scalar-relativistic PBE0 gives the La–Re pair (neutral atoms, isolated) (lowest potential curve found, separated-atom asymptote set to zero) (remark: not checked against measurements; lacks spin-orbit coupling, which matters here) an energy relative to the separated atoms at R = 1.8 Å of 1.874 eV, an energy relative to the separated atoms at R = 2 Å of -2.232 eV and an energy relative to the separated atoms at R = 2.2 Å of -3.383 eV.
scalar-relativistic r²SCAN gives an isolated pair of neutral La and Pb atoms (lowest electronic state found, relative to the separate atoms) (remark: not checked against measurements; r2SCAN's free La atom has a configuration that isn't the lowest in CCSD(T); lacks spin-orbit coupling, which matters here) an energy relative to the separated atoms at R = 2 Å of 7.013 eV, an energy relative to the separated atoms at R = 2.2 Å of 1.842 eV, an energy relative to the separated atoms at R = 2.4 Å of -0.654 eV and an energy relative to the separated atoms at R = 2.6 Å of -1.642 eV.
scalar-relativistic r²SCAN predicts that an isolated pair of neutral Re and Os atoms (lowest electronic state found, relative to the separate atoms) (remark: not checked against measurements) has an energy relative to the separated atoms at R = 0.45 Å of 7506.0 eV, an energy relative to the separated atoms at R = 0.5 Å of 5277.9 eV, an energy relative to the separated atoms at R = 0.6 Å of 2660.9 eV, an energy relative to the separated atoms at R = 0.7 Å of 1447.2 eV, an energy relative to the separated atoms at R = 0.8 Å of 821.7 eV and an energy relative to the separated atoms at R = 0.9 Å of 478.4 eV.